DFT results

reaction W((CH3)3CN)* + O* → W(CH3C(CH2)(CH3)N)* + OH* on W(110); harmonic transition-state theory on r2SCAN+rVV10//rev-vdW-DF2 (remark: the same calculation in rev-vdW-DF2 missed its lab check on barriers; a bond is so stretched that an adsorbate may be little more than its pieces; a ligand is bound by another atom than usual; the barrier may be far too high, as the path may not begin at the reactant's lowest pose); log10(k_f/s⁻¹) at 200 °C, per site at unit coverages -9.5; log10(k_f/s⁻¹) at 300 °C, per site at unit coverages -5.6; log10(k_f/s⁻¹) at 400 °C, per site at unit coverages -2.9
decomposition of surface-bound SiClI to SiCl* and I* on Ru/Si-terminated CsCl-type RuSi (110); harmonic transition-state theory on r2SCAN+rVV10//rev-vdW-DF2 (remark: the same calculation in rev-vdW-DF2 missed its lab check on barriers); log10(k_f/s⁻¹) at 200 °C 11.9; log10(k_f/s⁻¹) at 300 °C 12.0; log10(k_f/s⁻¹) at 400 °C 12.0; log₁₀(k_−1/s⁻¹), reverse step, per site with θ = 1 for each reacting adsorbate, T = 300 °C 7.8
the reaction RuO(dmbd)* → RuO* + dmbd* on Ru(0001), dmbd: 2,3-dimethylbutadiene; harmonic transition-state theory on r2SCAN+rVV10//rev-vdW-DF2 (remark: the same calculation in rev-vdW-DF2 missed its lab check on barriers; the barrier may be too low, as DFT didn't follow the whole path; DFT didn't follow the whole path; an earlier saddle may be higher); log10(k_f/s⁻¹) at 200 °C 4.4; log10(k_f/s⁻¹) at 300 °C 5.6; log10(k_f/s⁻¹) at 400 °C 6.5; log₁₀(k_−1/s⁻¹), reverse step, per site with θ = 1 for each reacting adsorbate, T = 300 °C 3.6
dissociation of adsorbed N2H4 into adsorbed NH2NH and H on O-precovered Mo(110) (8.0 O atoms per nm²), surface cell area 1.12 nm²; harmonic transition-state theory on RPBE//rev-vdW-DF2 (remark: the barrier may be too high, as the path starts above the reactants' lowest state); log10(k_f/s⁻¹) at 200 °C 1.4; log10(k_f/s⁻¹) at 300 °C 3.3; log10(k_f/s⁻¹) at 400 °C 4.6; log₁₀(k_−1/s⁻¹), reverse step, per site with θ = 1 for each reacting adsorbate, T = 300 °C -2.3
surface reaction CCN(ads) → CN(ads) + C(ads) on aluminum-terminated γ-TiAl(110); harmonic transition-state theory on r2SCAN+rVV10//rev-vdW-DF2 (remark: the same calculation in rev-vdW-DF2 missed its lab check on barriers; the slab's lower magnetic state isn't used); log10(k_f/s⁻¹) at 200 °C 0.7; log10(k_f/s⁻¹) at 300 °C 2.9; log10(k_f/s⁻¹) at 400 °C 4.5; log₁₀(k_−1/s⁻¹), reverse step, per site with θ = 1 for each reacting adsorbate, T = 300 °C 3.8
cyclo[C(CH2CH3)(SiI)CHCHCHCH]* decomposition to (EtCp)* and SiI* over Ni-terminated δ-Ni2Si(100) (indexed with b < a < c); harmonic transition-state theory on r2SCAN+rVV10//rev-vdW-DF2 (remark: the same calculation in rev-vdW-DF2 missed its lab check on barriers; only an estimate, as no saddle converged); log10(k_f/s⁻¹) at 200 °C 6.2; log10(k_f/s⁻¹) at 300 °C 7.5; log10(k_f/s⁻¹) at 400 °C 8.4
*AlClI → *AlCl + *I on the Al/Rh-terminated RhAl(110) facet; harmonic transition-state theory on RPBE//rev-vdW-DF2 (remark: a pose with a barely broken bond is lower; DFT didn't follow the whole path); log10(k_f/s⁻¹) at 200 °C 11.9; log10(k_f/s⁻¹) at 300 °C 12.0; log10(k_f/s⁻¹) at 400 °C 12.0
the reaction SiCl3OH* → SiCl2OH* + Cl* on Si-terminated Mo3Si(110); harmonic transition-state theory on RPBE//rev-vdW-DF2 (remark: DFT didn't follow the whole path; the reactant is unbound in this method, so this means little); log10(k_f/s⁻¹) at 200 °C 7.2; log10(k_f/s⁻¹) at 300 °C 8.0; log10(k_f/s⁻¹) at 400 °C 8.6
Al(N(CH3)2)3Br* → Al(N(CH3)2)3* + Br* on the Al-terminated Al3Ta(110) surface; harmonic transition-state theory on optB88-vdW//rev-vdW-DF2 (remark: the same calculation in rev-vdW-DF2 missed its lab check on barriers); log10(k_f/s⁻¹) at 200 °C 6.7; log10(k_f/s⁻¹) at 300 °C 7.9; log10(k_f/s⁻¹) at 400 °C 8.8; log₁₀(k_−1/s⁻¹), reverse step, per site with θ = 1 for each reacting adsorbate, T = 300 °C 3.2
surface decomposition of AlH(CH3)I* to Al(CH3)I* + H* on the Al termination of Al3Ti(110); harmonic transition-state theory on rev-vdW-DF2 (remark: this method missed its lab check on barriers); log10(k_f/s⁻¹) at 200 °C 9.7; log10(k_f/s⁻¹) at 300 °C 10.3; log10(k_f/s⁻¹) at 400 °C 10.8; log₁₀(k_−1/s⁻¹), reverse step, per site with θ = 1 for each reacting adsorbate, T = 300 °C 10.3; reactive sticking coefficient at 300 °C (log10) 0.0
the reaction CH2N* → HCN* + H* on Al-terminated RuAl(100); harmonic transition-state theory on RPBE//rev-vdW-DF2; log10(k_f/s⁻¹) at 200 °C -7.2; log10(k_f/s⁻¹) at 300 °C -3.7; log10(k_f/s⁻¹) at 400 °C -1.2; log₁₀(k_−1/s⁻¹), reverse step, per site with θ = 1 for each reacting adsorbate, T = 300 °C 1.7
IrSi(011) surface reaction cyclo[CH(SiCl2)CHCHCHCH]* → cyclo[CH(SiCl)CHCHCHCH]* + Cl* (silicon termination, unit cell with b < a < c); harmonic transition-state theory on optB88-vdW//rev-vdW-DF2 (remark: the same calculation in rev-vdW-DF2 missed its lab check on barriers); log10(k_f/s⁻¹) at 200 °C 8.0; log10(k_f/s⁻¹) at 300 °C 8.9; log10(k_f/s⁻¹) at 400 °C 9.5; log₁₀(k_−1/s⁻¹), reverse step, per site with θ = 1 for each reacting adsorbate, T = 300 °C 9.2
the reaction Ta(NH)F* → Ta(NH)* + F* on N-terminated ε-TaN(10-11); harmonic transition-state theory on optB88-vdW//rev-vdW-DF2 (remark: the same calculation in rev-vdW-DF2 missed its lab check on barriers); log10(k_f/s⁻¹) at 200 °C 2.2; log10(k_f/s⁻¹) at 300 °C 4.0; log10(k_f/s⁻¹) at 400 °C 5.2; log₁₀(k_−1/s⁻¹), reverse step, per site with θ = 1 for each reacting adsorbate, T = 300 °C 6.7
fragmentation of adsorbed W(CH2)(CH3) into W(CH3) and CH2 adspecies on Si-terminated t-WSi2(112); harmonic transition-state theory on r2SCAN+rVV10//rev-vdW-DF2 (remark: the same calculation in rev-vdW-DF2 missed its lab check on barriers); log10(k_f/s⁻¹) at 200 °C -0.8; log10(k_f/s⁻¹) at 300 °C 1.8; log10(k_f/s⁻¹) at 400 °C 3.6
dissociation of adsorbed CF2C(O)O into adsorbed CFC(O)O and F on Cu(111); harmonic transition-state theory on RPBE//rev-vdW-DF2; log10(k_f/s⁻¹) at 200 °C 6.0; log10(k_f/s⁻¹) at 300 °C 7.3; log10(k_f/s⁻¹) at 400 °C 8.3; log₁₀(k_−1/s⁻¹), reverse step, per site with θ = 1 for each reacting adsorbate, T = 300 °C 7.8
reaction Ti(N(CH3)2)2(NH2)(Cp)* → Ti(N(CH3)2)(NH2)(Cp)* + N(CH3)2* on N/Ti-terminated TiN(100); harmonic transition-state theory on r2SCAN+rVV10//rev-vdW-DF2 (remark: the same calculation in rev-vdW-DF2 missed its lab check on barriers; the barrier may be too low, as DFT didn't follow the whole path); log10(k_f/s⁻¹) at 200 °C 8.0; log10(k_f/s⁻¹) at 300 °C 8.8; log10(k_f/s⁻¹) at 400 °C 9.4; log₁₀(k_−1/s⁻¹), reverse step, per site with θ = 1 for each reacting adsorbate, T = 300 °C 2.2
breakup of surface-bound CHCC into adsorbed CHC and a C adatom on the Si-terminated (011) face of PtSi (unit cell edges b < a < c); harmonic transition-state theory on r2SCAN+rVV10//rev-vdW-DF2 (remark: the same calculation in rev-vdW-DF2 missed its lab check on barriers; the surface itself rearranges); log10(k_f/s⁻¹) at 200 °C -14.9; log10(k_f/s⁻¹) at 300 °C -10.1; log10(k_f/s⁻¹) at 400 °C -6.8; log₁₀(k_−1/s⁻¹), reverse step, per site with θ = 1 for each reacting adsorbate, T = 300 °C 0.8
the reaction SiHCl* → SiH* + Cl* on Si-terminated ZrSi2(021) (axes c < a < b); harmonic transition-state theory on optB88-vdW//rev-vdW-DF2 (remark: the same calculation in rev-vdW-DF2 missed its lab check on barriers); log10(k_f/s⁻¹) at 200 °C 8.5; log10(k_f/s⁻¹) at 300 °C 9.2; log10(k_f/s⁻¹) at 400 °C 9.7; log₁₀(k_−1/s⁻¹), reverse step, per site with θ = 1 for each reacting adsorbate, T = 300 °C 2.9
the reaction Rh(EtCp)(CO)2* → Rh(cyclo[C(CHCH3)CHCHCHCH])(CO)2* + H* on Rh(111); harmonic transition-state theory on RPBE//rev-vdW-DF2 (remark: it probably has a faster way to split); log10(k_f/s⁻¹) at 200 °C 5.7; log10(k_f/s⁻¹) at 300 °C 7.0; log10(k_f/s⁻¹) at 400 °C 7.9; reactive sticking coefficient at 300 °C (log10) -0.4
elementary step CH3CHCH* + * → CH3CCH* + H* on θ-CuAl2(001) with Al termination; harmonic transition-state theory on optB88-vdW//rev-vdW-DF2 (remark: the same calculation in rev-vdW-DF2 missed its lab check on barriers); log10(k_f/s⁻¹) at 200 °C 3.9; log10(k_f/s⁻¹) at 300 °C 5.5; log10(k_f/s⁻¹) at 400 °C 6.7; log₁₀(k_−1/s⁻¹), reverse step, per site with θ = 1 for each reacting adsorbate, T = 300 °C 8.7
Al(Me-amd)I* → Al(Me-amd)* + I* on the Al/Sc-terminated Al3Sc(111) surface, Me-amd: N,N'-dimethylacetamidinate; harmonic transition-state theory on RPBE//rev-vdW-DF2; log10(k_f/s⁻¹) at 200 °C 10.1; log10(k_f/s⁻¹) at 300 °C 10.4; log10(k_f/s⁻¹) at 400 °C 10.6; log₁₀(k_−1/s⁻¹), reverse step, per site with θ = 1 for each reacting adsorbate, T = 300 °C 13.1
step acac + O → CH3C(O)CHC(CH2)O + OH with all species adsorbed on nickel (111), acac: acetylacetonate; harmonic transition-state theory on r2SCAN+rVV10//rev-vdW-DF2 (remark: the same calculation in rev-vdW-DF2 missed its lab check on barriers; no saddle was found on the path); log10(k_f/s⁻¹) at 200 °C, per site at unit coverages 3.4; log10(k_f/s⁻¹) at 300 °C, per site at unit coverages 5.2; log10(k_f/s⁻¹) at 400 °C, per site at unit coverages 6.5; log₁₀(k_−1/s⁻¹), reverse step, per site with θ = 1 for each reacting adsorbate, T = 300 °C 3.9
the reaction CH3CH2C(O)CHCHCHCH* + O* → CH3CH2C(O)CCHCHCH* + OH* on Co(0001); harmonic transition-state theory on RPBE//rev-vdW-DF2; log10(k_f/s⁻¹) at 200 °C, per site at unit coverages 0.7; log10(k_f/s⁻¹) at 300 °C, per site at unit coverages 2.9; log10(k_f/s⁻¹) at 400 °C, per site at unit coverages 4.5; log₁₀(k_−1/s⁻¹), reverse step, per site with θ = 1 for each reacting adsorbate, T = 300 °C 4.2
surface decomposition of SiH2Cl2* to SiHCl2* + H* on the Si termination of TaSi2(10-12); harmonic transition-state theory on RPBE//rev-vdW-DF2; log10(k_f/s⁻¹) at 200 °C 12.9; log10(k_f/s⁻¹) at 300 °C 13.0; log10(k_f/s⁻¹) at 400 °C 13.0; log₁₀(k_−1/s⁻¹), reverse step, per site with θ = 1 for each reacting adsorbate, T = 300 °C 9.9; reactive sticking coefficient at 300 °C (log10) -4.4